First-principles data

formula & space group & case & functional & remark & result & measured \\
\hline
GeHgSe$_2$ & R3m, rhombohedral & - & DFT-LDA & doubtful: it includes the strain energy of another functional's geometry & heat of formation -0.05 eV atom⁻¹ & - \\
ordered Mg$_{0.5}$Zn$_{0.5}$Se & P$\bar{4}$m2, tetragonal & at 4 GPa & DFT-LDA & - & calculated smallest valence-to-conduction band gap at the same k-point 2.120 eV & - \\
Rh3Cu6InSn2 & C2/m & - & DFT (PBEsol) & - & heat of formation -0.18 eV atom⁻¹ & - \\
ordered HgS$_{0.5}$Se$_{0.25}$Te$_{0.25}$ & I$\bar{4}$2m, tetragonal & - & r²SCAN+rVV10 & - & volume 28.6 A^3/atom & - \\
ordered In$_{0.375}$Ga$_{0.625}$P$_{0.25}$As$_{0.75}$ & R3m, rhombohedral & at 3 GPa & DFT (PBEsol) & - & volume 23.0 A^3/atom & - \\
HfRuCuSi2 & I-4m2 & - & HISS & - & volume 14.3 A^3/atom & - \\
Sc$_5$Ir & C2/m, monoclinic & - & DFT (PBEsol) & - & volume 21.3 A^3/atom & - \\
Nb3Ru4Cu & I4/mmm & -3.6% biaxial strain in the (001) plane & DFT (r2SCAN) & - & lattice parameter a 4.263 Å; unit cell dimension c 12.81 Å; density 10.65 g/cc; mean nearest-neighbor separation 2.621 Å; distance from copper to the closest atom in its first coordination shell 2.681 Å; longest Cu bond length in the first coordination shell 3.119 Å & - \\
Sc$_2$In$_2$Y$_3$N$_7$ & R3m, rhombohedral & - & hybrid DFT (HSE06) & doubtful: it includes the strain energy of another functional's geometry & heat of formation -1.27 eV atom⁻¹ & - \\
Ca2In3GaTe8 & Pm & +3.6% biaxial strain in the (010) plane & hybrid DFT (HSE06) & without LO-TO splitting & highest optical phonon frequency at Γ 209 cm⁻¹ & - \\
Al$_4$NP$_2$As & P$\bar{4}$m2, tetragonal & - & PET-MAD-S 1.6 (machine-learned potential) & without LO-TO splitting & highest optical phonon frequency at Γ 555 cm⁻¹ & - \\
MoAl2 & P4/mmm & - & MACE-MPA-0 (machine-learned potential) & - & volume 19.1 A^3/atom & - \\
CsRbAuBi & Ama2, orthorhombic & on the lattice of CsKAuBi & CAM-B3LYP & - & calculated smallest valence-to-conduction band gap at the same k-point 3.802 eV & - \\
ZrNbN$_2$ & Pmmn, orthorhombic & - & DFT (PBEsol) & - & average DOS within approximately ±0.2 eV of the Fermi level 0.411 states/eV per atom & - \\
stannite Cu$_2$ZnSnSe$_4$ & - & - & hybrid DFT (HSE06) & - & calculated band gap 0.61 eV & Cu2ZnSnSe4 (kesterite, I-4): band gap = 1.05 eV (direct, at zone centre, diffuse reflectance and transmission) \\
LaGe5 & Immm & +2.25% biaxial strain in the (100) plane & vdW-DF3-opt1 & - & average DOS within approximately ±0.2 eV of the Fermi level 0.439 states/eV per atom; total energy per atom referenced to zero strain 8.760 meV atom⁻¹; mean in-plane normal stress in the tension-positive convention 3.017 GPa & - \\
Sr$_4$Bi$_2$O & I4/mmm, tetragonal & - & hybrid DFT (HSE06) & - & volume 31.6 A^3/atom & - \\
CsSiS$_3$ & P$\bar{1}$, triclinic & +0.75% uniaxial strain along [100] & DFT (r2SCAN) & - & volume 28.4 A^3/atom & - \\
BaVNiP$_2$ & I$\bar{4}$m2, tetragonal & +1.6% biaxial strain in the (110) plane, other dimensions held & DFT (r2SCAN) & without LO-TO splitting & highest optical phonon frequency at Γ 399 cm⁻¹ & - \\
Sb$_3$Al$_2$N$_5$ & I$\bar{4}$m2, tetragonal & - & AM05 & - & average DOS within approximately ±0.2 eV of the Fermi level 0.264 states/eV per atom & - \\
ordered ScP$_{0.25}$As$_{0.25}$Sb$_{0.5}$ & P2/m, monoclinic & - & PET-OMat-S (machine-learned potential) & - & bulk modulus B 76 GPa & - \\
EuFeGe$_3$ & I4mm, tetragonal & - & DFT (r2SCAN) & - & total magnetic moment per atom 1.63 μB/atom & - \\
MnTe & Cmc2$_1$, orthorhombic & +2.4% biaxial strain in the (100) plane & DFT (PBEsol) & - & max. Γ phonon freq. (computed cell) 195.5 cm⁻¹; largest local spin magnetic moment μ$_{spin}$ 4.162 μ_B; total energy per atom referenced to zero strain 5.579 meV atom⁻¹; mean in-plane normal stress in the tension-positive convention 1.312 GPa & unstrained MnTe (NiAs type, P63/mmc): ordered moment = 5 μB (for Mn) \\
MgZnCd$_5$Te$_7$ & Cm, monoclinic & at 2 GPa & hybrid DFT (HSE06) & - & calculated smallest valence-to-conduction band gap at the same k-point 1.930 eV & - \\
InHfSb & P4/nmm, tetragonal & - & hybrid DFT (HSE06) & - & calculated band gap 0.00 eV & - \\
SrZn$_2$Cl$_5$F & Cm, monoclinic & - & DFT (PBEsol) & - & volume 27.5 A^3/atom & - \\
Sn$_4$Se$_5$ & I4/m, tetragonal & on the lattice of Sn4S5 & DFT (PBEsol) & without LO-TO splitting & highest optical phonon frequency at Γ 172 cm⁻¹ & - \\
Na2SiSeO6 & R3 & - & r²SCAN0 & - & volume 10.2 A^3/atom & - \\
CsLaS$_2$ & R3m, rhombohedral & - & DFT (r2SCAN) & - & volume 33.0 A^3/atom & - \\
LaYMo$_2$N$_6$ & Amm2, orthorhombic & - & DFT (r2SCAN) & - & heat of formation -1.06 eV atom⁻¹ & - \\
K$_6$S$_2$Se & I4/mmm, tetragonal & - & DFT (PBEsol) & doubtful & hole conductivity effective mass (directional harmonic mean) 3.101 m_0 & - \\
InGaBP3 & P63mc & - & r²SCAN+rVV10 & - & volume 18.8 A^3/atom & - \\